{"compound": "RbGaF4", "space_group": "I-4m2, #119", "system": "(100) surface plane, 14.8-Å-thick slab", "method": "DFT (LDA)", "EA [eV]": 4.19}
{"compound": "ScAlN2", "space_group": "P4/mmm", "system": "(110) surface, 6.4 Å film", "method": "SCAN", "EA [eV]": 2.06}
{"compound": "tetragonal LaNbO4", "method": "DFT (PBE)", "lattice constant a [Å]": 5.429, "lattice constant c [Å]": 11.72, "density [g/cm3]": 5.686, "average distance from each atom to its closest neighbor [Å]": 1.982, "separation of the closest pair of atoms [Å]": 1.875, "measured": "LaNbO4 (monoclinic, C2/c): density 5.906 g/cm³ (powder, X-ray density, XRD unit cell)"}
{"compound": "chalcopyrite CuGaSe2", "space_group": "I-42d", "system": "(110) surface, 4.0 Å film", "method": "MS2", "EA [eV]": 3.55, "measured": "CuGaSe2 (I-42d): electron affinity 4 eV"}
{"compound": "NiO", "space_group": "P4_2/mmc, #131", "system": "neutral oxygen monovacancy, 32-atom cell, O-rich growth conditions", "method": "DFT (LDA)", "remark": "doubtful: it includes the strain energy of another functional's geometry", "formation enthalpy [eV]": 4.27}
{"compound": "α-GeTe", "space_group": "R3m", "system": "(11-20) surface, 4.2 Å film", "method": "hybrid DFT (HSE06)", "IP [eV]": 4.89}
{"compound": "ordered GaTe0.75Se0.25", "space_group": "P3m1, #156", "system": "bismuth substituting for selenium, 1 out of 4", "method": "DFT (r2SCAN)", "calculated HOMO-LUMO energy gap ΔE_HL [eV]": 0.000}
{"compound": "TiSiC2", "space_group": "P3m1, #156", "system": "neutral oxygen interstitial defect, 36-atom host supercell, chemical potentials taken from the elemental phases", "method": "DFT (PBE)", "formation enthalpy [eV]": -1.27}
{"compound": "RbLaO2", "space_group": "R-3m, #166", "system": "(11-20) surface plane, 3.8-Å-thick slab", "method": "DFT (PBE)", "IP [eV]": 3.36}
{"compound": "CdTe", "system": "(110) surface plane, 9.2-Å-thick slab", "method": "PBEsol+D3", "EA [eV]": 3.72, "measured": "CdTe (F-43m): electron affinity 4.28 eV (p-type)"}
{"compound": "Ni3PtSi4", "space_group": "Pm, #6", "system": "cobalt substituting for nickel (site 2 of 3), 1 out of 12", "method": "DFT (LDA)", "remark": "doubtful: it includes the strain energy of another functional's geometry", "energy of substitution [eV]": -0.38}
{"compound": "ordered Mg0.5Zn0.5Cl2", "space_group": "C2/m, #12", "method": "PBE+D3(BJ)", "bulk modulus K [GPa]": 24}
{"compound": "Al2S3", "space_group": "Cc, #9", "system": "iodine substituting for sulfur (site 3 of 3), 1 out of 18", "method": "PBE+D3", "remark": "doubtful: it includes the strain energy of another functional's geometry", "energy of substitution [eV]": 2.40}
{"compound": "TiTa2", "space_group": "P-3m1, #164", "system": "(0001) surface plane, 8.5-Å-thick slab", "method": "DFT (PBE)", "remark": "doubtful: it includes the strain energy of another functional's geometry", "surface energy γ [J m-2]": 2.68}
{"compound": "tetragonal MoO2", "system": "(100) surface plane, 9.3-Å-thick slab", "method": "optB88-vdW", "workfunction [eV]": 4.91, "measured": "MoO2 (P21/c): work function 5.9 eV (photoemission spectroscopy)"}
{"compound": "Zr2CN", "space_group": "R-3m, #166", "system": "niobium substituting for zirconium, 1 out of 14", "method": "DFT (PBEsol)", "energy of substitution [eV]": 1.06}
{"compound": "HfTiZr2O8", "space_group": "I-42m, #121", "system": "neutral titanium on the zirconium site, 24-atom host supercell, chemical potentials taken from the elemental phases", "method": "RPBE", "remark": "doubtful: it includes the strain energy of another functional's geometry", "formation enthalpy [eV]": 1.12}
{"compound": "BiSbS2I2", "space_group": "Pmn21", "method": "PBE+D3", "cell volume per atom [Å3/atom]": 31.4}
{"compound": "WSeTe", "system": "neutral Te vacancy in a sheet, 36-atom cell", "method": "DFT (PBEsol)", "remark": "doubtful", "EA [eV]": 4.21}
{"compound": "TaNb2CN2", "space_group": "P3m1, #156", "system": "boron substituting for carbon, 1 out of 4", "method": "DFT (PBE)", "energy of substitution [eV]": 1.33}
{"compound": "GeBiSb3Te7", "space_group": "P3m1, #156", "system": "neutral tellurium monovacancy (site 5 of 7), 36-atom host supercell, chemical potentials taken from the elemental phases", "method": "rVV10", "remark": "doubtful", "formation enthalpy [eV]": 1.73}
{"compound": "B3N2P", "space_group": "P3m1", "system": "C substituting for N (site 2 of 2), 1 in 8", "method": "GFN1-xTB (tight binding)", "D(E) averaged from about 0.4 eV below to about 0.4 eV above E_F [states/eV per atom]": 0.047}
{"compound": "CSi5", "space_group": "P-6m2, #187", "system": "neutral silicon on the carbon site, 36-atom cell, C-rich growth conditions", "method": "DFT (r2SCAN)", "formation enthalpy [eV]": -2.04}
{"compound": "Li2S", "space_group": "Immm, #71", "system": "biaxially strained by +3.6% in the (110) plane", "method": "DFT (PBE)", "lattice constant a [Å]": 3.994, "b-axis length [Å]": 4.177, "lattice constant c [Å]": 5.907}
{"compound": "Ag2LiZn", "space_group": "P4/mmm, #123", "method": "DFT (LDA)", "remark": "doubtful", "D(E) averaged from about 0.4 eV below to about 0.4 eV above E_F [states/eV per atom]": 0.316}
{"compound": "Fe2Si", "space_group": "I4/mmm, #139", "system": "(001) surface plane, 13.2-Å-thick slab", "method": "WC", "remark": "doubtful: it includes the strain energy of another functional's geometry", "surface energy γ [J m-2]": 3.04}
{"compound": "YInN2", "space_group": "R-3m, #166", "system": "(11-20) surface plane, 3.4-Å-thick slab", "method": "DFT (PBE)", "EA [eV]": 3.44}
{"compound": "IrRu2NiGe2", "space_group": "P-4m2, #115", "system": "(001) surface plane, 12.5-Å-thick slab", "method": "DFT (PBE)", "surface energy γ [J m-2]": 1.50}
{"compound": "Ta", "space_group": "Im-3m", "system": "(110) surface, 21.1 Å film", "method": "MS2", "workfunction [eV]": 4.82, "measured": "work function 4.8 eV (single crystal, (110) face, linear temperature fit extrapolated to 0 K, thermionic emission)"}
{"compound": "LiSc", "space_group": "P4/mmm, #123", "method": "DFT (LDA)", "D(E) averaged from about 0.4 eV below to about 0.4 eV above E_F [states/eV per atom]": 1.152}
{"compound": "ZrMoN2", "space_group": "P-6m2", "system": "(11-20) surface, 4.4 Å film", "method": "DFT (LDA)", "workfunction [eV]": 3.92}
{"compound": "TiTaSi4", "space_group": "F222, #22", "system": "(110) surface plane, 8.3-Å-thick slab", "method": "r2SCAN+rVV10", "workfunction [eV]": 4.27}